Calculated properties

BF₃ on hydroxylated m-HfO₂(1̄11) (2.3 terminal OH, 2.3 bridging OH, 2.3 H₂O per nm²), intact molecule, surface coverage 0.76 nm^-2 | ωB97M-V//r²SCAN+rVV10 (remark: not checked against measurements; a bond of the surface opens) | ΔE_ads (negative means binding): -1.96 eV